Calculations on the decomposition Al(C2H5)F2* → Al(C2H5)F* + F* over Al-terminated γ-TiAl(110) with harmonic transition-state theory on RPBE//rev-vdW-DF2 yield a log10 of the forward rate constant in s⁻¹ at 200 °C of 7.1, a log10 of the forward rate constant in s⁻¹ at 300 °C of 8.2, a log10 of the forward rate constant in s⁻¹ at 400 °C of 8.9, a common logarithm of the rate constant of the back reaction in s⁻¹ per site, at 300 °C and unit coverages of 11.6 and a reactive sticking coefficient at 300 °C (log10) of -0.1.

Calculations on an H atom (of a hydroxyl; nearest O at 0.963 and 2.87 Å; its O has Zn at 1.96 Å (which has 4 O), In at 2.22 Å (5 O)) at interstitial H (charge -1; as a hydroxyl; nearest metals Zn at 2.4 Å, In at 2.7 Å, Ga at 3.0 Å, Zn at 3.4 Å and Zn at 4.0 Å) in underdense amorphous InGaZnO4 of density 4.75 g/cm³ with LAK on r2SCAN geometries (remark: such values missed their lab check, which had only other elements; a learned potential made the glass; metals trap two of the electrons, and in HSE06 such forms are almost never as stable as charge +1; includes a lasting rearrangement of the glass) yield a ²H quadrupole coupling constant C_Q of 0.319 MHz and an electric-field-gradient (EFG) asymmetry η of 0.02.

With r2SCAN, we obtain for S bound to the Al vacancy in Al3Sc (space group Pm-3m, no. 221) (S with 8 Al and 4 Sc neighbors) a minimum S-Al distance of 2.61 Å, a minimum S-Sc distance of 2.84 Å and a S–vacancy distance (vacancy on the nearest ideal Al site) of 0.56 Å.

With ωB97M(2)//PBE0-D3(BJ), we obtain for the gas-phase reaction AlHCl2 → AlCl + HCl (remark: the same calculation in ωB97M-V missed its lab check on main-group barriers) a transition-state enthalpy relative to reactants at 298 K, one step of 296.1 kJ/mol.

With HSE06, we obtain for interstitial H near the monoclinic HfO2(001)/amorphous SiO2 interface (1.6 Å inside a-SiO2 from interface 1, coordinated by 1 O (q = +1) or 1 Si (q = -1)) (remark: one site in one model; the H stays a proton, with its electrons on the stack's own atoms) a net spin moment, q = 0 of 1 μB, a shortest bond length of the H atom, to O, charge state 0 of 0.973 Å, an IAO atomic charge of H for the defect in charge state 0 of 0.34 e and a max. Hirshfeld spin per atom (Si, q = 0) of 0.56 μB.

With r2SCAN+rVV10, we obtain for the reaction MoO2Cl2 → MoO2Cl* + Cl* at a full inhibitor layer of acetylacetone (enol) (bound by Hacac → C5H7O2* + ½ H2; 3.4 per nm²) on bare TiN(100) (1.78 nm² cell) a partial charge of the reacting Ti atom at the transition state from Bader analysis of 1.96 e, a partial charge of the reacting Mo atom at the transition state from Bader analysis of 2.26 e and a partial charge of the reacting Cl atom at the transition state from Bader analysis of -0.67 e.

Calculations on the ligand transfer O* + NbF5 → O-NbF4* + F*, which hands F to a top In atom (originally bonded to 5 O) on bare bixbyite In2O3(111) (1.78 nm² cell) with r2SCAN+rVV10 yield a ΔE_ZPE for the barrier measured from the adsorbed state of 0.01 eV, a difference in zero-point vibrational energy between the transition state and the separated reactants of 0.04 eV, a change in zero-point energy on adsorption, before reaction of 0.03 eV and a ZPVE correction to ΔE_rxn (product relative to separated reactants) of 0.02 eV.

Calculations on the F-43m InAs host with germanium incorporated at 3.7% of the arsenic lattice positions (6.6×10²⁰ cm⁻³) (neutral dopants in a periodic supercell, lattice constants fixed at the undoped r2SCAN+rVV10 values, without SOC) with r2SCAN (remark: not checked against measurements) yield a valence band maximum relative to the Fermi level in the undoped crystal with the same hole density and a uniform neutralising background of 0.203 eV.

Calculations on the reaction N-H* + SiMe2(NMe2)2 → N-SiMe2(NMe2)* + HNMe2 (SiMe2(NMe2)2 = bis(dimethylamino)dimethylsilane) on AlN(0001) with three NH2 and one NH3 per four surface Al atoms (lateral cell area 1.00 nm², under 10 Pa of gas) with transition-state theory on ωB97M-V//r2SCAN+rVV10 (remark: r2SCAN+rVV10 missed its lab check on sticking probabilities; includes a surface proton's move; the polar slab has an unscreened field) yield a log10 of the site-normalised net rate (s⁻¹) at 150 °C, parallel reactions not considered of -28.2, a log10 of the site-normalised net rate (s⁻¹) at 250 °C, parallel reactions not considered of -23.7, a log10 of the site-normalised net rate (s⁻¹) at 350 °C, parallel reactions not considered of -20.7 and a log10 of the site-normalised net rate (s⁻¹) at 450 °C, parallel reactions not considered of -18.5.

With r2SCAN, we obtain for F solute at the (11-21)[1-100] symmetrical tilt grain boundary in hcp Ru (substituting for Ru in the grain-boundary plane, one solute per 0.84 nm² of GB area) (remark: this method missed its lab check) a segregation energy ΔE_seg from a bulk Ru substitutional site (negative if bound) of -0.91 eV.

Calculations on the F_{i}-H_{i} complex in baddeleyite (ZrO2) (charge +1, spin 1/2, about C1 symmetry, nucleus: Zr with 7 O at 2.05 to 2.28 Å, 4.29 Å from the atom with the most spin) with PBEsol on HSE06 geometries yield a C_Q(⁹¹Zr) of -27.2 MHz and a site spin magnetisation (Voronoi-cell integration) of 0.007 electrons.

Calculations on the 180° domain wall on (010) in polar orthorhombic (Pca21) Hf0.5Zr0.5O2 (with the tetragonal pattern reversed and the polar layers shifted by half a cell, cations ordered in planes that alternate along c, at +2% biaxial strain across the polar axis) with PBEsol (remark: not checked against measurements; the cell's two walls differ) yield a domain wall energy per unit area of 321.1 mJ/m² and a wall-migration barrier for the entire wall advancing one step, each O staying in its own cation tetrahedron of 181.3 mJ/m².